Computed values

formula  case  method  remark  result
OH-terminated α-cristobalite SiO₂(101) with 4.9 single Si-OH groups per nm²  band of the Si-O stretch of OH bonded to Hf and Si (one mode per cell) at the reacting site after the step O-H* + Hf(OMe)4 → O-Hf(OMe)3* + MeOH, 1.6 nm² cell  r2SCAN+rVV10  the product may have lower forms  mean length of the bonds involved in the stretch 1.665 angstrom; Cartesian spring constant between the bonded atoms along the internuclear axis 20.2 eV/Å²
amorphous ternary oxide containing gallium and zinc in a mole ratio of 2 to 1  O atom (bonded to 2 Ga and 1 Zn; 3.06 Å from the defect) at interstitial H (charge -1; as a hydroxyl; nearest metals Ga at 2.4 Å, Zn at 2.5 Å, Zn at 2.7 Å, Ga at 3.2 Å and Ga at 3.2 Å)  HSE06 on r2SCAN geometries  such values missed their lab check; a learned potential made the glass; metals trap two of the electrons  electric quadrupole coupling constant C_Q of the O-17 nucleus 4.66 MHz
reaction of adsorbed NH with adsorbed O to give adsorbed OH and adsorbed N on the (100) surface of HfN terminated by both Hf and N  -  rev-vdW-DF2  -  nitrogen-hydrogen distance in the activated complex (bond being broken) 1.41 angstrom; d_TS(H-O), forming bond 1.21 angstrom; TS imaginary mode frequency with a frozen slab (absolute value) 1279 1/cm; total net Bader charge of the adsorbed species in the TS geometry -2.08 e; zero-point energy correction to the forward activation energy -0.10 eV
Si(100)-(2×1) surface with every surface dimer terminated by one F per atom  etch step (*Si)SiF3 → *SiF + SiF2(g) (SiF2 leaving; once the site has reacted with 2 F2), 1.18 nm² cell  rev-vdW-DF2//r2SCAN+rVV10  r2SCAN+rVV10 missed its lab check on barriers  E_a,rev (from the adsorbed products) 0.21 eV
pristine Al(111)  O atom (bonded to C, and to Al of the surface; one of 2 alike) of intact adsorbed CO2, coverage 0.91 per nm²  r2SCAN ΔSCF on r2SCAN+rVV10 geometries  not checked against measurements; at best metastable, as a reacted form is lower  O 1s binding energy shift relative to O bonded to C in gas-phase CO₂ (work function of the adsorbate-free surface added) -6.27 eV; O 1s BE shift, initial-state part (adsorbate-free surface WF added, reference: O bonded to C in gas-phase CO₂) -1.63 eV; electronic relaxation part of the work-function-corrected oxygen 1s XPS shift vs. O attached to C in CO₂ vapour (Φ of the adsorbate-free surface added) -4.64 eV
the aqueous reaction H2O + Si(OH)3(OGeF3) → Si(OH)4 + GeF3(OH)  undissociated molecules at 1 mol/L in pure water, no explicit solvent  PBE0-D3(BJ)/SMD//B3LYP-D4  checked against only a few measurements  G(products) − G(reactants) at 25 °C -10.7 kJ/mol
MgO (magnesium oxide)  F–N defect pair (F(O)–N(O)), charge +1, spin 1/2, about C2 symmetry, nucleus: N with 6 Mg at 2.10 to 2.17 Å, part of the defect and with the most spin  r2SCAN on HSE06 geometries  -  ¹⁴N NQCC 6.68 MHz; site spin magnetisation (Voronoi-cell integration) 0.763 electrons
bilayer of α-In2Se3-type Al2Te3 (fourfold side up) on α-In2Se3-type Al2Te3 (fourfold side down) in AbBcA BcAaB stacking  sites lettered from the bottom, anions in capitals  rev-vdW-DF2  not checked against measurements; sensitive to the choice of valence shells  distance from the top atomic plane of the lower layer to the bottom atomic plane of the upper layer 3.318 angstrom
crystalline InGaZnO₄ (R3m) at a substitutional Mn doping level of 1.4×10²¹/cm³ (Ga-site fraction 11.1%)  crystal with Ga and Zn in separate layers, periodic array of neutral dopants, at the undoped r2SCAN lattice, no spin-orbit coupling  TASK on r2SCAN geometries  not checked against measurements  total magnetic moment per dopant 4 Bohr magnetons; local magnetization on Mn 3.84 Bohr magnetons; magnetic moment on the nearest neighbors of Mn -0.08 Bohr magnetons
the reaction CH3CH2CH2CH3* → CH3CH2CH2CH2* + H* on Si-terminated HfSi(210) (axes b < c < a)  -  rev-vdW-DF2  not checked against measurements  surface reaction energy ΔE, each adsorbate in its own cell 0.51 eV
GaN(0001), with three Cl for every four top Ga atoms  etch step *GaCl2 + *N + HF(g) + H2O(g) → *GaCl2-F + *N-H + H2O(g), where F is shared with Ga (HF splitting its H-F bond over GaCl2 and N, with H2O as the proton's relay), 1.05 nm² cell  HSE06-D3(BJ)//r2SCAN+rVV10  not checked against measurements; other bonds change too; the polar slab has an unscreened field; the product isn't quite the equation's  energy of the separated products relative to the separated reactants 0.57 eV; energy of the adsorbed products relative to the separated reactants, before desorption -0.41 eV; ΔE_des of the gaseous product 0.98 eV
amorphous InGaZnO₄ surface bearing 6.9 OH per square nanometre  etch step *Zn + *OH + HF(g) → *Zn-F + H2O(g) (HF turning OH into H2O, with its F going to Zn), 1.16 nm² cell  r2SCAN+rVV10  one patch of a glass that a learned potential made; the surface is metastable, as it has a lower form  length of the newly formed Zn-F bond in the product 1.94 angstrom